Computed values

crystal; symmetry; functional; remark; highest optical phonon frequency at Γ [cm-1]
SnGe5N8; F-43m; BEEF-vdW; without LO-TO splitting; 845